Simulation summary

| Crystal | Symmetry | System | Functional | Result |
|---|---|---|---|---|
| Ca2Zn3Ga4Sn | P-4m2 | - | hybrid DFT (HSE06) | electronic density of states near the Fermi level (within about 0.4 eV) 0.198 states/eV per atom |
| ordered Hg₀.₅Zn₀.₅S₀.₇₅Se₀.₂₅ | #8 | (010) surface plane, film thickness 6.0 Å | DFT (PBEsol) | EA 4.19 eV |